Simulation summary

Q: What does r²SCAN0 give for CaHfO3 (calcium hafnate) (space group R3c, no. 161)?
A: The theoretical least direct gap is 7.57 eV, the theoretical band gap with spin-orbit coupling is 7.51 eV, the density is 6.87 g/cm³ and the energy above competing phases is 17 meV/atom.

Q: What does HSE06 give for C2F5LaMg3N4 (space group Cm, no. 8)?
A: The theoretical least direct gap is 4.93 eV, the density is 3.50 g/cm³ and the energy above competing phases is 123 meV/atom.

Q: What does HSE06 give for PN5S3F2 (space group R3m)?
A: The theoretical least direct gap is 3.77 eV.

Q: What does HSE06 give for AgIn2SbTe2 (space group I-4m2)?
A: The theoretical least direct gap is 0.50 eV.